1. monoclinic YKRb₂F₆: HSE06 computed energy band gap 8.64 eV
2. TlPtS₂O₈ (C2/m, monoclinic): HSE06 computed energy band gap 2.77 eV